Calculated properties

Ba₆O₅F in C2/m by GGA-PBEsol → density of states within about 0.4 eV of the Fermi level 0.178 states/eV per atom
Ga5P4As in I-4m2 by HSE06 hybrid DFT → calculated band gap 2.20 eV; vs measured: GaP0.8As0.2 (alloy, F-43m): band gap = 2.06 eV (polycrystal, indirect, photovoltaic and luminescence)
YCuMoWO₈ in P1 by vdW-DF → volume 13.5 Å³/atom
Ta2Rh3 in Fdd2, (010) surface, 6.6 Å film by r2SCAN+SOC → work function 4.50 eV